| Compound | Space group | System | expt. | Method | Result |
|---|---|---|---|---|---|
| orthorhombic Y3Co4 | Immm | - | - | r²SCAN | D_calc 6.16 g cm⁻³; signed distance to the hull of all other phases (positive above) 22 meV atom⁻¹; cohesion energy 4.57 eV atom⁻¹; electronic DOS g(E_F) 0.23 per eV per atom |
| triclinic Hg7Cd8PtSe8S8 | P1 | non-spin-polarized | - | r2SCAN+rVV10 | D_calc 6.71 g cm⁻³; cohesion energy 2.57 eV atom⁻¹; electronic DOS g(E_F) 0.01 per eV per atom |
| Tb3Ni4As4 | Immm | - | - | r²SCAN | D_calc 8.93 g cm⁻³; signed distance to the hull of all other phases (positive above) 44 meV atom⁻¹; electronic DOS g(E_F) 0.42 per eV per atom |
| monoclinic Ca7Sc16VSe32 | C2/m | - | - | HSEsol | D_calc 4.36 g cm⁻³; signed distance to the hull of all other phases (positive above) 21 meV atom⁻¹ |
| cubic Y2MnSe4 | Fd-3m | - | - | r2SCAN+U | D_calc 4.65 g cm⁻³; signed distance to the hull of all other phases (positive above) 7 meV atom⁻¹ |
| tetragonal HgCd3Se4 | P-4m2 | - | - | r2SCAN+rVV10 | D_calc 6.21 g cm⁻³; signed distance to the hull of all other phases (positive above) 9 meV atom⁻¹; cohesion energy 2.53 eV atom⁻¹ |
| rhombohedral PrCuAl2 | R-3m | - | - | r²SCAN | D_calc 5.61 g cm⁻³; signed distance to the hull of all other phases (positive above) 26 meV atom⁻¹; electronic DOS g(E_F) 0.51 per eV per atom |
| orthorhombic CrNiB | Cmcm | non-spin-polarized | - | r²SCAN | D_calc 7.48 g cm⁻³; cohesion energy 4.98 eV atom⁻¹; electronic DOS g(E_F) 0.766 per eV per atom |
| tetragonal KIn2Ga2 | I4/mmm | - | - | r2SCAN+rVV10 | D_calc 5.47 g cm⁻³; signed distance to the hull of all other phases (positive above) 4 meV atom⁻¹; cohesion energy 2.68 eV atom⁻¹; electronic DOS g(E_F) 0.26 per eV per atom |
| aluminum | - | - | density = 2707 kg/m³ (293 K, 99.5% pure) | r²SCAN | D_calc 2.80 g cm⁻³; signed distance to the hull of all other phases (positive above) 0 meV atom⁻¹; electronic DOS g(E_F) 0.37 per eV per atom |
| Y2TiN3 | I4/mmm | - | - | r²SCAN | D_calc 5.71 g cm⁻³; signed distance to the hull of all other phases (positive above) 186 meV atom⁻¹; cohesion energy 6.32 eV atom⁻¹; electronic DOS g(E_F) 0.26 per eV per atom |
| rhombohedral Sc4SiS2 | R-3m | - | - | r2SCAN+rVV10 | D_calc 3.26 g cm⁻³; signed distance to the hull of all other phases (positive above) 171 meV atom⁻¹; cohesion energy 5.36 eV atom⁻¹; electronic DOS g(E_F) 0.44 per eV per atom |
| orthorhombic cadmium diarsenide | Pna2_1 | - | CdAs2 (I4122): density = 5.8 g/cm³ (directly measured) | r2SCAN+rVV10 | D_calc 5.37 g cm⁻³; signed distance to the hull of all other phases (positive above) 24 meV atom⁻¹; cohesion energy 2.59 eV atom⁻¹ |
| triclinic Gd8Ga7BO24 | P-1 | - | - | r²SCAN | D_calc 7.86 g cm⁻³; signed distance to the hull of all other phases (positive above) 126 meV atom⁻¹; cohesion energy 6.04 eV atom⁻¹ |
| tetragonal BiOS | I4/mmm | - | - | r2SCAN+rVV10 | D_calc 7.64 g cm⁻³; signed distance to the hull of all other phases (positive above) 81 meV atom⁻¹; cohesion energy 3.75 eV atom⁻¹ |
| orthorhombic BiGa2Te3 | Immm | - | - | r2SCAN+rVV10 | D_calc 7.15 g cm⁻³; signed distance to the hull of all other phases (positive above) 169 meV atom⁻¹; cohesion energy 2.87 eV atom⁻¹; electronic DOS g(E_F) 0.42 per eV per atom |